| compound | case | functional | Bader charge of the Cr atom (defect charge +2) [e] | Bader charge of the Cr atom (defect charge +1) [e] | Bader charge of the Cr atom (defect charge 0) [e] |
|---|---|---|---|---|---|
| α-germanium(II) telluride | interstitial Cr | r2SCAN+rVV10 | 0.87 | 0.80 | 0.77 |